Computed values

Calculations on Mg-doped polar orthorhombic Hf<sub>0.25</sub>Zr<sub>0.75</sub>O<sub>2</sub> (Pca2₁) with Mg on 6.25% of cation sites and charge-compensating vacancies on 3.12% of O sites (σ = 0, Zr<sub>23</sub>Hf<sub>7</sub>Mg<sub>2</sub>O<sub>62</sub> SQS (one configuration), homogeneous P reversal through P4_2/nmc) with DFT (LDA) (remark: the same calculation in r2SCAN+rVV10 missed its lab check; real films switch at far lower fields) yield an intrinsic coercive field from the path's steepest slope (forward) of 6.8 MV/cm and an intrinsic coercive field from the path's steepest slope (backward) of 6.4 MV/cm. Calculations on a dangling bond on a Ga atom bonded to three N, with H added, near the interface of Si<sub>3</sub>N<sub>4</sub> on GaN(1-100) (located in GaN, interface 1 at a distance of 0.6 Å) with TASK (remark: one site in one model; a metastable level in HSE06; a lower structure may be missing; the carrier is trapped on other atoms nearby; the same calculation in HSE06 missed its lab check) yield a transition level above valence band of GaN (+1/0) of 0.74 eV. Calculations on an O vacancy near the interface of HfO2/SiO2 on Si(110) (0.3 Å into the amorphous SiO2 from interface 2, the first interface of SiO2 with HfO2, at a site bonded to 1 Hf + 1 Si) with hybrid DFT (HSE06) (remark: one site in one model; shallow levels aren't counted; includes a wider rearrangement of the stack) yield a stable charge across the gap of Si of 2 e. Calculations on an O atom (bonded to 4 In; 3.89 Å from the defect) at an O vacancy holding one H (charge +1; as H on metal; the missing O was bonded to 4 In; nearest metals In at 2.1 Å, In at 2.2 Å, In at 2.4 Å, In at 2.8 Å and Zn at 3.7 Å) in amorphous In-Zn oxide (In:Zn = 2:1) with LAK on r2SCAN geometries (remark: such values missed their lab check; a learned potential made the glass; the structure isn't a minimum in HSE06) yield a quadrupole coupling C_Q of ¹⁷O of 2.80 MHz. With r2SCAN molecular dynamics, we obtain for the recoil ejection of GeH from the surface of Si<sub>0.5</sub>Ge<sub>0.5</sub>(100):OH,H with OH at the Si and H at the Ge of each dimer, alternating sides of the row (kick along the outward normal to the group GeH as a whole, which has 2 Ge-Ge and 1 Ge-Si bonds to the surface and whose Ge lies 2.09 Å below the highest atom, 1.22 nm² cell at 0 K, one trajectory after a recoil of 8.068 eV, the departing fragment being the kicked atoms with any ligands that hung on them, less any that have broken away) a magnetic moment within the departing fragment's atomic spheres (at 11.8 fs) of 0.00 μB, a magnetic moment within the departing fragment's atomic spheres (at 23.8 fs) of 0.00 μB, a magnetic moment within the departing fragment's atomic spheres (at 38.8 fs) of 0.00 μB, a magnetic moment within the departing fragment's atomic spheres (at 57.61 fs) of 0.00 μB, a magnetic moment within the departing fragment's atomic spheres (at 81.94 fs) of 0.00 μB and a magnetic moment within the departing fragment's atomic spheres (at 108.11 fs) of 0.66 μB. With DFT (r2SCAN), we obtain for the complex formed by aluminum-site germanium and aluminum-site magnesium in alpha-Al<sub>2</sub>O<sub>3</sub> in R-3c (charge 0, atom: Ge with 6 O at 1.88 to 1.92 Å, part of the defect) a Bader charge of Ge (ground state) of 2.53 e. Calculations on Rh-site Cl at the [1-10] symmetric tilt Σ3 (112) grain boundary in CsCl-type RhAl (one segregated atom for every 0.87 nm² of boundary) with DFT (PBEsol) (remark: not checked against measurements) yield a segregation energy from a substitutional site in bulk RhAl (negative if bound) (most stable site) of -1.28 eV. With r2SCAN on r2SCAN+rVV10 geometries, we obtain for one H2O molecule in amorphous-phase MgSiO<sub>3</sub> (site of lowest insertion energy in one supercell, nearest atom of the unperturbed glass 2.22 Å from its center, tightest contact H–O 1.68 Å) (remark: not checked against measurements; a learned potential made the glass; for the intact gas, which may also react with the glass) a solution energy (from the free gas, negative if bound) of -1.17 eV.